Calculated properties

Compound & Space group & System & Functional & Remark & Result \\
\hline
NTi & #225 & vacancy-mediated migration of Ir, on Ti's site, paired with a vacancy of Ti & DFT-r2SCAN & not checked against measurements; activation energies built on it missed their lab check & migration barrier in all three dimensions 3.82 eV; highest saddle-point energy for solute jumps, relative to the most stable solute–vacancy pair 1.82 eV \\
interstitially incorporated O close to where the Al$_{2}$O$_{3}$ film meets the 4H-SiC(0001) substrate & - & 0.4 Å into the amorphous Al2O3 from interface 2, the C face, (000-1), of 4H-SiC against Al2O3, bonded to 1 C + 2 Si at charge +2, bonded to 1 Al + 1 C at charge -2, Fermi level at the VBM of 4H-SiC, against O2 molecules & DFT-r2SCAN & one site in one model; includes a wider rearrangement of the stack; involves a charge that breaks a bond of the interface's own; not converged with the cell's size; not checked against measurements & ΔH$_{f}$ (q = -1) -1.40 eV; ΔH$_{f}$ (q = -2) -1.04 eV \\
4H-CSi & #186 & Al atom occupying a C lattice site (Al$_{C}$), on the quasi-cubic site of C, net spin 2 μB at charge +3 and 1 μB at charge +2 & DD-r²SCAN & the spin is unsure; the same atoms are lower as another defect; such values missed their lab check & Franck–Condon energy E$_{FC}$ in final charge state +3, from the ground-state geometry of initial charge state +2 0.45 eV; dimensionless Huang–Rhys coupling constant S for the defect relaxing in charge state +3 from its charge +2 geometry 8.5; 1D effective phonon energy ħΩ, charge +3, +3/+2 CCD 46 meV; Franck–Condon energy E$_{FC}$ in final charge state +2, from the ground-state geometry of initial charge state +3 0.48 eV; dimensionless Huang–Rhys coupling constant S for the defect relaxing in charge state +2 from its charge +3 geometry 8.6; 1D effective phonon energy ħΩ, charge +2, +3/+2 CCD 50 meV \\
amorphous InGaZnO_x (In/Ga/Zn molar ratio 2/1/3) & - & O atom (bonded to 2 In and 1 Zn; 3.24 Å from the defect) at interstitial H (charge -1; as H on metal; nearest metals Zn at 1.7 Å, In at 1.8 Å, Zn at 2.7 Å, Zn at 2.8 Å and Zn at 3.0 Å) & DFT-r2SCAN & not checked against measurements; a learned potential made the glass; usually not the lowest form at this charge; includes a lasting rearrangement of the glass; without the cell's charged background, about 0.2 eV higher per unit of positive charge; with the core hole its sign may differ & initial-state O 1s core-level binding energy shift relative to the O average in the defect-free film -0.57 eV; defect-induced initial-state shift in the O 1s binding energy of the same atom -0.06 eV \\
interstitial O near the interface of SiO2 on 4H-SiC(1-100) & - & 0.1 Å into the amorphous SiO2 from interface 2, bonded to 1 C + 2 Si at charge +2, bonded to 2 Si at charge -2 & HISS & one site in one model; a metastable level in HSE06; its rebonding leaves an atom further out short of a bond; its depth differs with its charge; the same calculation in HSE06 missed its lab check & E$_{t}$ − E$_{v}$ (-1/-2), 4H-SiC 2.71 eV \\
amorphous In-Ga-Zn oxide (In:Ga:Zn = 1:3:6) & - & Zn atom (with a share of the trapped electrons; neighbours O at 1.91 and 1.91 Å; nearest metal Ga at 2.45 Å; 1.52 Å from the defect) at an O vacancy (charge 0; the missing O was bonded to 1 Ga and 3 Zn; nearest metals Zn at 1.5 Å, Ga at 1.6 Å, Zn at 2.0 Å, Zn at 2.7 Å and Zn at 3.5 Å) & LAK ΔSCF on r²SCAN geometries & not checked against measurements; a learned potential made the glass & Zn 2p core-level shift (CLS) from the mean Zn binding energy in the pristine film 0.15 eV \\
Cu & #225 & random substitution of copper by nickel, 25.0 per 100 lattice sites & DFT-PBEsol & - & RMS atomic displacement from lattice sites 0.02 Å; peak principal strain w.r.t. the perfect crystal of equal volume, any cell, error up to 2 percentage points 0.2 % \\
Cu$_{3}$Sn & #59 & (100) face, D0a structure, axes b < c < a, 16.4 Å slab, with a stepped cut in a cell of 4.28 × 9.56 Å, for the Sn atom 0.74 Å below the outermost atom & DFT-r2SCAN & - & net Bader charge 0.22 e; minimum Sn-Cu distance 2.566 Å \\
amorphous InGaZnO_x (In/Ga/Zn molar ratio 1/4/1) & - & O atom (bonded to 3 Ga; 2.96 Å from the defect) at an O vacancy (charge 0; the missing O was bonded to 2 Ga and 1 Zn; nearest metals Zn at 1.3 Å, Ga at 1.5 Å, Ga at 2.9 Å, Ga at 3.2 Å and Ga at 3.3 Å) & DFT-r2SCAN & not checked against measurements; a learned potential made the glass; with the core hole its sign may differ & initial-state O 1s core-level binding energy shift relative to the O average in the defect-free film 0.71 eV; defect-induced initial-state shift in the O 1s binding energy of the same atom 0.04 eV \\
isolated Sc atom on defective free-standing ML 1T-HfS$_{2}$ (one V_S, upper S sublayer) & - & - & r²SCAN+rVV10 & this method missed its lab check; a site away from the opening is lower & E$_{sheet}$ + E$_{free}$ atom − E$_{sheet}$+atom at the most stable site 4.32 eV; energy at the most stable site relative to bulk Sc -0.13 eV; ΔE at the most stable site, relative to an adatom on the defect-free sheet -0.07 eV \\
gas-phase ion-pair formation e⁻ + Zr(OMe)4(NCMe) → Zr(OMe)3(NCMe)⁺ + OCH3⁻ + e⁻ & - & NCMe: acetonitrile & B2GP-PLYP-D3(BJ)//ωB97X-D3(BJ) & not checked against measurements & reaction threshold energy from thermochemistry at 0 K 7.24 eV \\
initially unpassivated, dimerized silicon (100) in the buckled p(2×2) structure, after adsorbing 1.7 iodine atoms per nm² & - & 1.18 nm² cell & r²SCAN+rVV10 & - & mean Bader charge of added I bonded to 1 Si -0.55 e; mean length of the I-Si bonds formed by added I with Si coordination number 1 2.465 Å \\
reaction IrCp(CO)2* + O* → Ir(CO)2* + cyclo[CH(O)CHCHCHCH]* on Ir(211) precovered with 7.7 O per nm² & - & 1.82 nm² cell & harmonic transition-state theory on optB88-vdW//rev-vdW-DF2 & the same calculation in rev-vdW-DF2 missed its lab check on clean surfaces' barriers; an adsorbed state may be short-lived; a lower path, on which other bonds change too, may exist; only an estimate, as no saddle converged; may be too fast, as any rise to the separated fragments isn't counted & base-10 logarithm of the per-site forward rate constant in s⁻¹ at 200 °C and unit coverages -12.5; base-10 logarithm of the per-site forward rate constant in s⁻¹ at 300 °C and unit coverages -8.0; base-10 logarithm of the per-site forward rate constant in s⁻¹ at 400 °C and unit coverages -4.8 \\
baddeleyite-type HfO$_{2}$ & - & In atom occupying a Hf lattice site paired with a F atom occupying an O lattice site (In$_{Hf}$–F$_{O}$), charge -1, spin 1/2, on the O site with 3 Hf at a mean 2.08 Å, about C1 symmetry, nucleus: In with 6 O at 2.16 to 2.41 Å and 1 F at 2.28 Å, part of the defect and with the most spin & DD-PBE0 on HSE06 geometries & this charge is never the stable one; the sign means little, as η is near 1 & ¹¹⁵In nuclear quadrupole coupling constant -102 MHz \\
free-standing wurtzite (P6_3mc) ZnO(0001) slab with 6 cation layers & - & 2×2 cell, with 4 × (F⁻ added on the positive face and H⁺ added on the negative face) per 36 Å² cell & r²SCAN+rVV10 & not checked against measurements; the relaxation didn't fully converge; without spin, though a triplet is lower in r2SCAN+rVV10 & cation layer 1 effective coordination number (layers numbered from the +P face) 6.0; cation layer 2 effective coordination number (layers numbered from the +P face) 3.9; cation layer 3 effective coordination number (layers numbered from the +P face) 4.0; cation layer 4 effective coordination number (layers numbered from the +P face) 4.0; cation layer 5 effective coordination number (layers numbered from the +P face) 4.0; cation layer 6 effective coordination number (layers numbered from the +P face) 3.1 \\
Al3Sc & Pm-3m & L12 structure, in compression along [100], other stresses relaxed & DFT-r2SCAN & - & Al-Sc bond length (most elongated or least shortened bond) under a compressive strain of 10% 2.968 Å; Al-Sc bond length (most elongated or least shortened bond) under a compressive strain of 11% 2.985 Å; Al-Sc bond length (most elongated or least shortened bond) under a compressive strain of 11.4% 2.991 Å; Al-Sc bond length (most elongated or least shortened bond) under a compressive strain of 12% 3.004 Å; Al-Sc bond length (most elongated or least shortened bond) under a compressive strain of 14% 3.077 Å \\
the reaction Ru(C2H5)Cp(CO)2* → Ru(C2H5)(CO)2* + (Cp)* on Ru(0001) precovered with 5.0 O per nm² & - & 1.59 nm² cell & r²SCAN+rVV10//rev-vdW-DF2 & the same calculation in rev-vdW-DF2 missed its lab check on clean surfaces' barriers; the barrier may be too high, as the path starts above the reactants' lowest state; DFT didn't follow the whole path; the clean surface's value is doubtful & ΔΔE_TS (covered − clean, each vs. gas phase) 1.14 eV \\
amorphous indium gallium oxide with an atomic In:Ga ratio of 1:5 & - & Ga atom (bonded to 4 O; 3.89 Å from the defect) at an O vacancy holding two H (charge +2; as one H on metal and a hydroxyl; the missing O was bonded to 3 Ga; nearest metals Ga at 1.9 Å, Ga at 2.2 Å, Ga at 2.3 Å, In at 3.5 Å and Ga at 3.7 Å) & HSE06 on r²SCAN geometries & such values missed their lab check; a learned potential made the glass; the sign means little, as η is near 1 & gallium-71 quadrupolar coupling C_Q 15.8 MHz \\
MoF$_{5}$(ads) → MoF$_{4}$(ads) + F(ads) on MoSi$_{2}$(112) (tetragonal, Si termination, Mo precoverage 19.4 nm⁻²) & - & 1.24 nm² cell & harmonic transition-state theory on optB88-vdW//rev-vdW-DF2 & the same calculation in rev-vdW-DF2 missed its lab check on clean surfaces' barriers; the surface itself rearranges; the barrier may be far too high, as the top wasn't joined to the reactant; no saddle, as the path falls straight to the products; may be too fast, as any rise to the separated fragments isn't counted; further bonds break past the saddle & log10 γ at 300 °C, γ = reaction probability per gas-surface collision 0.0 \\
the aqueous conversion of [Ce(C5H8NO2)(H2O)7]²⁺ (tricapped trigonal prismatic, doublet, ligand bound by 1 amine N and 1 carboxyl O) to [Ce(C5H8NO2)(H2O)8]²⁺ (capped square antiprismatic, doublet, ligand bound by 1 carboxyl O) & - & balanced by liquid water; ligand, in any protonation state: L-prolinate & LC-ωPBE-D3(BJ)/SMD//B3LYP-D4 with no outer waters & not checked against measurements & ΔG°(25 °C) 15.8 kJ mol⁻¹ \\
monoclinic HfO2(001) on amorphous SiO2 & - & Si atom (bonded to 3 O at 1.62 to 1.66 Å and 1 Si at 2.36 Å; 1.6 Å from the defect's centre; 2.9 Å into the amorphous SiO2 from the interface) at an O vacancy (charge 0; 2.0 Å into the amorphous SiO2 from the interface) in a stack & r²SCAN ΔSCF on HSE06 geometries & atoms' shifts narrowly missed their lab check; one small model of the interface; the frozen core made Si's shifts 12% too large in test molecules & Si 2p binding energy shift relative to the average inside the defect-free amorphous SiO$_{2}$ -1.49 eV \\
gaseous Rh(C5Me5)(CO)2 & - & name: dicarbonyl(pentamethylcyclopentadienyl)rhodium & binary-encounter-Bethe (BEB) theory on G0W0 levels//ωB97X-D3(BJ) & not checked against measurements & σ$_{max}$ (total electron-impact ionization) 39.2 Å²; electron energy at the ionization cross section maximum 76 eV \\
hydrolytic cleavage of the silicon–germanium bond of the SiGe model compound Si(OH)$_{3}$-Ge(SiH$_{3}$)$_{3}$ by H2O in an aqueous medium & - & 3 further explicit waters, in pure water, associative path & ωB97M-V/C-PCM//B3LYP-D4 & this method missed its lab check & reactant-complex free energy at 25 °C, referenced to the free reactants 11.5 kJ mol⁻¹; ΔG of the first intermediate (adduct) vs. separated reactants at 25 °C 61.3 kJ mol⁻¹; ΔG(TS2, Si–Ge cleavage + H transfer) vs. separated reactants at 25 °C 70.8 kJ mol⁻¹; relative Gibbs energy ΔG of INT2 (bond cleaved, incoming group bound to the central atom, 25 °C, separated reactants as zero) 49.2 kJ mol⁻¹; G(product complex) − G(separated reactants) at 25 °C -64.9 kJ mol⁻¹ \\
Si-O bond scission in Si(CH$_{3}$)(OH)$_{2}$-OSi(OH)$_{3}$ (low-k SiCOH cluster model) by aqueous HF$_{2}$⁻ in the presence of NH$_{4}$⁺ & - & 3 further explicit waters, etchant at 1 mol/L, its parts already together, associative path & LC-ωPBE-D3(BJ)/SMD//B3LYP-D4 & this method missed its lab check; the change with temperature is unreliable & log₁₀(k$_{TST}$/s⁻¹) per bond (80 °C, [preassociated etchant] = 1 M) 2.4 \\